DFT results

DD-r2SCAN run on anatase titanium(IV) oxide, N_O defect, net spin 2 μB at charge +3 and 1 μB at charge +2, in a metastable form at charge +2 (remark: one charge is never the lowest (negative U); one vibration describes it poorly; the host also self-traps holes; such values missed their lab check) finished: PL FWHM (0 K, hole capture, initial charge +2) = 0.53 eV
HISS run on h-boron nitride, C_N defect, net spin 0 μB at charge +1 and 1 μB at charge 0 (remark: such values missed their lab check) finished: luminescence band width at 0 K for capture of an electron by the defect with charge +1 = 0.45 eV
r²SCAN run on α-quartz silicon(IV) oxide, P_Si–O_i, net spin 1 μB at charge 0 and 0 μB at charge -1, in a metastable form at charge -1 (remark: such values missed their lab check) finished: luminescence band width at 0 K for capture of an electron by the defect with charge 0 = 0.68 eV, PL FWHM (0 K, hole capture, initial charge -1) = 0.63 eV
r²SCAN run on rutile germanium(IV) oxide, Ag_Ge defect, net spin 1 μB at charge 0 and 2 μB at charge -1 (remark: such values missed their lab check) finished: luminescence band width at 0 K for capture of an electron by the defect with charge 0 = 0.61 eV
r²SCAN run on aluminium nitride (AlN), B_Al–V_N, net spin 0 μB at charge +1 and 1 μB at charge 0 (remark: such values missed their lab check) finished: PL FWHM (0 K, hole capture, initial charge 0) = 0.67 eV
HISS run on β-gallium sesquioxide, N_O–V_Ga, on the Ga site with 4 O neighbours at a mean 1.84 Å and the O site with 3 Ga neighbours at a mean 1.87 Å, net spin 1 μB at charge -1 and 0 μB at charge -2, in a metastable form at charge -1 (remark: one charge is never the lowest (negative U); the host also self-traps holes; such values missed their lab check) finished: PL FWHM (0 K, hole capture, initial charge -2) = 0.55 eV
HSE run on hafnium zirconate (HfZrO4) (space group Pc), N_O defect, on the O site with 2 Hf + 1 Zr neighbours at a mean 2.11 Å, net spin 1 μB at charge +2 and 0 μB at charge +1, in a metastable form at charge +1 (remark: the host also self-traps holes; such values missed their lab check) finished: PL FWHM (0 K, hole capture, initial charge +1) = 0.55 eV
DD-r2SCAN run on 4H-SiC (space group P63mc), Al on Si's site next to a vacancy of C, on the hexagonal site of C and the quasi-cubic site of Si, net spin 0 μB at charge +1 and 1 μB at charge 0, in a metastable form at charge +1 (remark: such values missed their lab check) finished: luminescence band width at 0 K for capture of an electron by the defect with charge +1 = 0.36 eV, PL FWHM (0 K, hole capture, initial charge 0) = 0.40 eV
HISS run on cubic diamond (carbon), O_C defect, net spin 1 μB at charge -1 and 0 μB at charge -2 (remark: such values missed their lab check) finished: PL FWHM (0 K, hole capture, initial charge -2) = 0.24 eV
DD-r2SCAN run on orthorhombic disilicon dinitride oxide (Si2N2O) (space group Cmc2_1), B_Si defect, net spin 2 μB at charge +1 and 1 μB at charge 0 (remark: such values missed their lab check) finished: luminescence band width at 0 K for capture of an electron by the defect with charge +1 = 0.74 eV
HSE run on gallium mononitride (GaN), Ge_Ga–V_Ga, net spin 2 μB at charge 0 and 1 μB at charge -1 (remark: such values missed their lab check) finished: luminescence band width at 0 K for capture of an electron by the defect with charge 0 = 0.37 eV, PL FWHM (0 K, hole capture, initial charge -1) = 0.32 eV
DD-r2SCAN run on bixbyite diindium trioxide (space group Ia-3), Sn_In–V_In, on the In site with 6 O neighbours at a mean 2.18 Å and the In site with 6 O neighbours at a mean 2.19 Å, net spin 1 μB at charge -1 and 0 μB at charge -2, in a metastable form at charge -2 (remark: one charge is never the lowest (negative U); the host also self-traps holes; such values missed their lab check) finished: PL FWHM (0 K, hole capture, initial charge -2) = 0.44 eV
HSE run on beta-Si3N4 (space group P63/m), O on N's site next to a vacancy of N, on the N site with 3 Si neighbours at a mean 1.73 Å and the N site with 3 Si neighbours at a mean 1.74 Å, net spin 1 μB at charge -1 and 0 μB at charge -2 (remark: such values missed their lab check) finished: luminescence band width at 0 K for capture of an electron by the defect with charge -1 = 0.47 eV, PL FWHM (0 K, hole capture, initial charge -2) = 0.56 eV
r²SCAN run on tetragonal hafnium(IV) silicate (HfSiO4) (space group I4_1/amd), Sn_Hf defect, net spin 1 μB at charge -1 and 0 μB at charge -2 (remark: one charge is never the lowest (negative U); such values missed their lab check) finished: PL FWHM (0 K, hole capture, initial charge -2) = 0.60 eV
HISS run on zinc monoselenide (ZnSe), Ge_Zn defect, net spin 0 μB at charge +2 and 1 μB at charge +1 (remark: such values missed their lab check) finished: luminescence band width at 0 K for capture of an electron by the defect with charge +2 = 0.29 eV, PL FWHM (0 K, hole capture, initial charge +1) = 0.26 eV
HSE run on aluminium arsenide (AlAs), V_As defect, net spin 0 μB at charge +1 and 1 μB at charge 0 (remark: one charge is never the lowest (negative U); such values missed their lab check) finished: PL FWHM (0 K, hole capture, initial charge 0) = 0.22 eV
HSE run on alpha-Al2O3 (space group R-3c), Re on Al's site, net spin 3 μB at charge +1 and 2 μB at charge 0 (remark: such values missed their lab check) finished: luminescence band width at 0 K for capture of an electron by the defect with charge +1 = 0.72 eV, PL FWHM (0 K, hole capture, initial charge 0) = 0.73 eV
HISS run on diamond cubic Si (space group Fd-3m), Zn on Si's site next to interstitial C, net spin 1 μB at charge -1 and 0 μB at charge -2, in a metastable form at charge -1 (remark: the same atoms are lower as another defect; such values missed their lab check) finished: PL FWHM (0 K, hole capture, initial charge -2) = 0.15 eV
HSE run on CuAu-type As2GaIn, Fe_Ga defect, net spin 5 μB at charge 0 and 4 μB at charge -1 (remark: such values missed their lab check) finished: luminescence band width at 0 K for capture of an electron by the defect with charge 0 = 0.10 eV
DD-r2SCAN run on baddeleyite-type hafnium(IV) oxide, C_O–V_O, on the O site with 4 Hf neighbours at a mean 2.20 Å and the O site with 3 Hf neighbours at a mean 2.08 Å, net spin 0 μB at charge +2 and 1 μB at charge +1, in a metastable form at charge +2 (remark: one charge is never the lowest (negative U); a lower electronic state was found; one vibration describes it poorly; the host also self-traps holes; such values missed their lab check) finished: PL FWHM (0 K, hole capture, initial charge +1) = 0.43 eV
HISS run on gallium monoarsenide (GaAs), N_i defect, net spin 0 μB at charge +1 and 1 μB at charge 0, in a metastable form at charge +1 (remark: such values missed their lab check) finished: luminescence band width at 0 K for capture of an electron by the defect with charge +1 = 0.15 eV
r²SCAN run on rhombohedral lanthanum aluminium oxide (space group R-3c), Mn_Al defect, net spin 4 μB at charge 0 and 5 μB at charge -1 (remark: such values missed their lab check) finished: PL FWHM (0 K, hole capture, initial charge -1) = 0.52 eV
HISS run on tetragonal rutile tin(IV) oxide, rhenium substitutional on tin, total magnetization (μB): 2 for q = +1, 3 for q = 0 (remark: such values missed their lab check) finished: PL FWHM (0 K, hole capture, initial charge 0) = 0.55 eV
HISS run on 2H-moly disulfide, Cl_S defect, net spin 0 μB at charge +1 and 1 μB at charge 0 (remark: such values missed their lab check) finished: luminescence band width at 0 K for capture of an electron by the defect with charge +1 = 0.07 eV, PL FWHM (0 K, hole capture, initial charge 0) = 0.23 eV